First-principles data

With HSE, we obtain for Au2Ga2GeO6 [C2/m] (9 GPa) a lattice constant a of 5.009 Å, a lattice constant b of 8.710 Å, a lattice constant c of 6.221 Å, a density of 8.849 g/cm³, a mean distance to the nearest neighbour of 1.916 Å and a mean distance from the Au site to its 2 nearest neighbours of 2.028 Å.